Computed values

Calculations on a Pb substitutional on Bi (Pb_Bi) in BiNi2Sc4Zr (Fmmm) (1 out of 4) with optPBE-vdW yield a D(E) averaged from about 0.4 eV below to about 0.4 eV above EF of 1.135 states/eV per atom. With SOGGA, we obtain for the (111) surface of Sc6Ga2N (Fm-3m) (15.0 Å film) (remark: doubtful: it includes the strain energy of another functional's geometry) an E_surf of 1.50 J/m2. With r²SCAN+SOC, we obtain for Te substituting for As in Sc4PAsSb2 (P2/m) (1 in 4) a D(E) averaged from about 0.4 eV below to about 0.4 eV above EF of 0.211 states/eV per atom. Calculations on the (11-20) surface of Hf4GeC2Bi (P-6m2) (8.3 Å film) with GGA-PBEsol yield a work function Φ of 3.89 eV.